DFT results

[optPBE-vdW] silver tin antimonide (AgSnSb) in Pbca, #61 (remark: doubtful: the k-mesh, or the interpolation on it, may be too coarse): density of electronic states g(E) within roughly 0.4 eV on either side of the Fermi level = 0.403 states/eV per atom
[HSE06] Fe-Co-Pt-Ni compound Fe2Co3Pt2Ni in C2, #5 (remark: doubtful: the cells may be in different spin or electronic states, so their differences needn't come from the stated change): density of electronic states g(E) within roughly 0.4 eV on either side of the Fermi level = 0.399 states/eV per atom, spin polarisation of the electronic states near the Fermi level = -53.28 %, max. atomic spin moment m_s = 3.376 μB
[r²SCAN] indium gallium sulfide (In5GaS8) in I-4, #82, neutral missing S atom (V_S) (next to 1 Ga and 3 In), 28-atom cell: density of electronic states g(E) within roughly 0.4 eV on either side of the Fermi level = 0.162 states/eV per atom
[GGA-PBEsol] CuBi2S4 in C2/m: density of electronic states g(E) within roughly 0.4 eV on either side of the Fermi level = 0.456 states/eV per atom
[r²SCAN] Cu-Zn compound Cu3Zn in C2/m, #12, neutral missing Cu atom (V_Cu) (site 2 of 3), 32-atom cell: density of electronic states g(E) within roughly 0.4 eV on either side of the Fermi level = 0.257 states/eV per atom
[BLYP] lithium iridium oxide (Li8IrO6) in R-3, #148: density of electronic states g(E) within roughly 0.4 eV on either side of the Fermi level = 0.335 states/eV per atom, spin polarisation of the electronic states near the Fermi level = -43.91 %, max. atomic spin moment m_s = 0.629 μB
[WC] hafnium niobium vanadium oxide (HfNb2VO8) in Cmmm, #65: density of electronic states g(E) within roughly 0.4 eV on either side of the Fermi level = 0.418 states/eV per atom, spin polarisation of the electronic states near the Fermi level = 69.40 %, max. atomic spin moment m_s = 1.829 μB
[GGA-PBEsol] La2Pt4AgGa3 in P-4m2: density of electronic states g(E) within roughly 0.4 eV on either side of the Fermi level = 0.531 states/eV per atom
[rev-vdW-DF2] V2TaMoS8 in Imm2 (remark: doubtful: the average over energy may be far from the value at the Fermi level itself, and can even change the other way): density of electronic states g(E) within roughly 0.4 eV on either side of the Fermi level = 0.499 states/eV per atom
[r²SCAN] magnesium gold nitride (Mg3AuN) in Pm-3m, #221, neutral interstitial Mg (Mg_i), 40-atom cell (remark: doubtful): density of electronic states g(E) within roughly 0.4 eV on either side of the Fermi level = 0.288 states/eV per atom
[GGA-PBEsol] Co2HfSi2 in I4/mmm, In substituting for Hf, 1 in 5: density of electronic states g(E) within roughly 0.4 eV on either side of the Fermi level = 0.565 states/eV per atom
[r2SCAN+D3(BJ)+SOC] Cu2PS4 in I-42m, #121, P-site Sb (Sb_P), 1 in 8: density of electronic states g(E) within roughly 0.4 eV on either side of the Fermi level = 0.694 states/eV per atom
[LDA] Ag-Al compound Ag3Al5 in P2/m, #10, neutral Al-on-Ag antisite defect (Al_Ag) (next to 5 Ag and 7 Al), 32-atom cell: density of electronic states g(E) within roughly 0.4 eV on either side of the Fermi level = 0.306 states/eV per atom
[HSE06] Au8Sn2SiGeSb4 in C2/m, #12: density of electronic states g(E) within roughly 0.4 eV on either side of the Fermi level = 0.374 states/eV per atom
[r²SCAN] Hf-Zr-V compound HfZrV4 in F-43m, #216, Hf-site Ti (Ti_Hf), 1 in 4: density of electronic states g(E) within roughly 0.4 eV on either side of the Fermi level = 1.925 states/eV per atom
[HSE06] SnGe7C2 in I-4m2, #119, neutral Ge-on-C antisite defect (Ge_C), 50-atom cell: density of electronic states g(E) within roughly 0.4 eV on either side of the Fermi level = 0.143 states/eV per atom